Calculated properties

LAK on r2SCAN geometries run on amorphous Ga2O3, O atom (bonded to 3 Ga; 3.95 Å from the defect) (the higher in coupling of 2 such) at interstitial H (charge +1; as a hydroxyl; nearest metals Ga at 2.4 Å, Ga at 2.5 Å, Ga at 2.7 Å, Ga at 3.0 Å and Ga at 3.5 Å) (remark: such values missed their lab check; a learned potential made the glass; includes a lasting rearrangement of the glass) finished: ¹⁷O quadrupolar coupling constant C_Q = 4.99 MHz
r2SCAN run on c-indium oxide, H at an interstitial site adjacent to Mo replacing In, In site, CN = 6 (O), d_avg = 2.19 Å, M = 1 μB (q = +3), 2 μB (q = +2) (remark: the pair isn't bound at some charges; from an extrapolated curve; such values missed their lab check) finished: E_rel (q = +2, from the q = +3 geometry) = 0.75 eV, Huang-Rhys parameter for charge state +2, from the relaxed geometry of charge state +3 = 16
HSE06 ΔSCF on r2SCAN+rVV10 geometries run on hydroxylated monoclinic HfO2(-111) slab carrying 2.3 terminal OH groups, 2.3 bridging OH groups and 2.3 H2O molecules per square nanometer of surface, O atom (bonded to H and C, and to Hf of the surface) of intact adsorbed EtOH, coverage 0.76 × 10¹⁴ cm⁻² (remark: its lab check passed, but had no case like this) finished: O 1s BE (vs. E_vac of the adsorbate-free surface, one-point calibration to experiment) = 538.40 eV, XPS chemical shift of O 1s from the substrate component = 3.68 eV
PBE0-D3(BJ)/SMD//B3LYP-D4 run on HF2⁻-induced splitting of SiF3-N(CH3)SiH3 (SiCN model cluster) at its Si–N bond under aqueous conditions, extra explicit waters: 3, etchant: 1 M, mechanism: associative (remark: this method missed its lab check) finished: ΔG(INT3, adduct) vs. separated reactants at 25 °C = -45.9 kJ mol⁻¹, Gibbs energy ΔG of the fourth TS (silicon–nitrogen bond cleavage and hydrogen transfer) relative to the separate reactants at 25 °C = -24.4 kJ mol⁻¹, ΔG_PC relative to isolated reactants (T = 25 °C) = -59.6 kJ mol⁻¹